Computed values

the YFe3Si2(21-31) surface (space group P6/mmm, no. 191) was studied in r²SCAN, where its work function equals 3.8 eV. The (0001) surface of NaHf3N4 (space group P63/mmc) was studied in r²SCAN, where its work function equals 2.2 eV. Within r²SCAN, the Pd3Au3Zn2Al4(11-20) surface (space group P-3m1, no. 164) is found to have a work function of 4.8 eV. Within r²SCAN, the Ba2Sc8In2Ga2O3(001) surface (space group I4/mmm, no. 139) is found to have a work function of 1.8 eV. Within r²SCAN, the Rh2HfSn(10-13) surface (space group P63/mmc, no. 194) is found to have a work function of 4.3 eV. Within r²SCAN, the Mg3Pd4Si(104) surface (space group P4/mmm, no. 123) is found to have a work function of 4.3 eV. the Pt2Zn(001) surface (space group Pnma, no. 62) was studied in r²SCAN, where its work function equals 4.9 eV. Within r²SCAN, the CaNb2O4(001) surface (space group Cmcm, no. 63) is found to have a work function of 2.1 eV. Within r²SCAN, the (112) surface of Fe5Co4 (space group I4/mmm) is found to have a work function of 4.6 eV. the Ag2Ta6N5(0001) surface (space group P-3m1, no. 164) was studied in LDA, where its work function equals 4.6 eV. the ZrIn26(101) surface (space group I4/mmm, no. 139) was studied in GGA-PBEsol, where its work function equals 4.0 eV. Within r²SCAN, the (190) surface of CoNi2B3 (space group Cmcm) is found to have a work function of 5.2 eV. Within r²SCAN, the (103) surface of Zr2Si3 (space group Pmma) is found to have a work function of 4.4 eV. Within r²SCAN, the (10-10) surface of W2N (space group P63/mmc) is found to have a work function of 4.9 eV. The (010) surface of YTe3 (space group Cmcm) was studied in r²SCAN+rVV10, where its work function equals 5.0 eV. Within r²SCAN, the CoNiB(111) surface (space group P4/mbm, no. 127) is found to have a work function of 4.8 eV. the Y2C2Te(100) surface (space group C2/m, no. 12) was studied in r²SCAN+rVV10, where its work function equals 3.4 eV. the Ta3VP4(10-12) surface (space group P63/mmc, no. 194) was studied in r²SCAN, where its work function equals 4.3 eV. Within r²SCAN, the ZrPtGe(112) surface (space group Pnma, no. 62) is found to have a work function of 4.4 eV. Within r²SCAN, the NbRh3(10-11) surface (space group P63/mmc, no. 194) is found to have a work function of 4.7 eV. the WCo2Rh(110) surface (space group Cmcm, no. 63) was studied in r²SCAN, where its work function equals 4.8 eV. The (10-2) surface of Pd2GaSi (space group P21) was studied in r²SCAN, where its work function equals 4.8 eV. the Hf2OsTl(103) surface (space group P4/mmm, no. 123) was studied in r²SCAN, where its work function equals 4.0 eV. Within r²SCAN, the AgCu2O4(110) surface (space group P21/c, no. 14) is found to have a work function of 5.9 eV. Within r²SCAN, the La2AcNi6B6C3(310) surface (space group Immm, no. 71) (spin-restricted) is found to have a work function of 3.4 eV. The (131) surface of Pd5Au4Al (space group Cmmm) was studied in GGA-PBEsol, where its work function equals 5.0 eV. The (110) surface of Ni2Mn2Th5N9 (space group I4/mmm) was studied in r²SCAN+rVV10, where its work function equals 3.7 eV. Within LDA, the Ni2PtSi6(031) surface (space group Immm, no. 71) (spin-restricted) is found to have a work function of 4.7 eV. Within r²SCAN, the CaGdPt2(102) surface (space group P4/mmm, no. 123) is found to have a work function of 3.0 eV. the Ni5Pt4(211) surface (space group I4/mmm, no. 139) was studied in r²SCAN, where its work function equals 4.8 eV. the Fe2SiB2(131) surface (space group Cmmm, no. 65) was studied in r²SCAN, where its work function equals 5.0 eV. Within r²SCAN, the KAu3Ga4(001) surface (space group P4/mmm, no. 123) is found to have a work function of 2.0 eV.